Computed values

According to HSE06, LiRh (P-6m2, #187) has an atomic volume of 12.9 Å³/atom.
At the r2SCAN+D3(BJ)-ATM level, ZrV2GaN (Cmcm) shows a D(E) averaged from about 0.4 eV below to about 0.4 eV above EF of 0.663 states/eV per atom and an E_mix (ref. Zr3GaN and V3GaN, both Cmcm) of 98.54 meV/atom.